DFT results

compound & symmetry & method & remark & net magnetic moment [μB/atom] \\
\hline
palladium chromium selenide (PdCr$_2$Se$_4$) & Fd-3m, cubic & r²SCAN & - & 0.7 \\
cesium cobalt telluride (CsCo$_2$Te$_2$) & I4/mmm, tetragonal & r2SCAN+rVV10 & the magnetic order is undecided & 0.0 \\
intermetallic YIr$_2$Ga$_2$ & P4/nmm, tetragonal & GGA-PBE & - & 0.0 \\
intermetallic CeGdNi$_2$ & Amm2, orthorhombic & r²SCAN & - & 2.0 \\
cobalt manganese fluoride (Co$_2$MnF$_6$) & Immm, orthorhombic & r2SCAN+rVV10 & - & 0.0 \\
magnesium nickel boride (MgNi$_2$B$_2$) & C2/c, monoclinic & r²SCAN & - & 0.0 \\
K2NbO3F & I4mm & r²SCAN & - & 0.0 \\
KNaMgTe2 & P-1 & GGA-PBE & - & 0.0 \\